Simulation summary

orthorhombic MgCoAs(101) (Pnma); PET-MAD, on a structure that it relaxed and DFT didn't; adsorption energy of Cl by a learned potential, which relaxed the structure -2.21 eV